Simulation summary

formula & space group & system & theory & E$_{form}$ [eV] \\
\hline
InAl$_{6}$P$_{5}$As$_{2}$ & Imm2 & neutral vacancy on the phosphorus sublattice (VP) (site 1 of 5), 28-atom supercell, elemental reference states & DFT-PBEsol & 3.91 \\